DFT results

Calculations on TiZrS3Se [Cm] (using the HfZrS3Se cell parameters) with LDA yield a theoretical band gap of 0.36 eV.